DFT results

crystal  space group  method  remark  calculated band gap [eV]  lab value
Dy2ZnS4  Pnma  HSE06  4f levels left out  3.29  Dy2ZnS4 (orthorhombic): band gap = 3.1 eV